Computed values

- TiNiS2 in Imm2, (010) facet, 11.2 Å film: PBEsol work function 5.12 eV
- Nb2Cr2CN in P4mm, (110) facet, 4.3 Å film: PBE (remark: doubtful) work function 3.84 eV
- Mg3NiC4 in Immm, (010) surface, 10.8 Å film: r2SCAN work function 3.78 eV
- CoF3 in R-3c, (10-10) surface, 7.4 Å film: PBE (remark: not the ground state; doubtful) work function 7.92 eV
- TiCoSi in Pnma, (001) facet, 3.4 Å film: rev-vdW-DF2 work function 3.92 eV
- CuSnO2 in P4mm, nanosheet, 1 layer: PBE+D3(BJ) (remark: doubtful: the k-mesh, or the interpolation on it, may be too coarse) work function 5.09 eV
- ZrTiGe2 in P-6m2, (11-20) facet, 7.9 Å film: LDA work function 4.32 eV
- Ta in Im-3m, (110) facet, 9.3 Å film: PBE work function 4.76 eV; vs measured: work function = 4.74 eV (single crystal, (110) face, recommended from several methods)